Computed values

A surface Si atom (bonded to 4 Ti and Si, and to Ti of the adsorbate; level with the adsorbate-free surface's top heavy atom; one of 2 alike) beside intact adsorbed Ti(OiPr)4 on clean C54-TiSi₂(001) (0.64 nm⁻² coverage) was studied in r²SCAN+rVV10 (remark: the thin slab distorts; the surface is metastable, as it has a lower form), where its shortest Si–Ti bond length equals 2.53 Å, its largest bond length d(Si–Ti) equals 2.79 Å, its r(Si-Si) equals 2.53 Å and its d(Si–Ti_ads) equals 2.67 Å.